Simulation summary

a single Ru adatom on Ta(110) with Bi in a quarter of its top layer was studied in r2SCAN+rVV10 (remark: a lower site may have been missed; probably depends on the cell's size; the added element's arrangement is assumed), where its distance to the nearest Ta atom (at the easiest hop's saddle) equals 2.28 Å, its height above the clean surface's outermost atom (at the easiest hop's saddle) equals 0.98 Å, its Bader charge (at the easiest hop's saddle) equals -0.76 e and its magnitude of its Hirshfeld spin moment (at the easiest hop's saddle) equals 0.00 μB.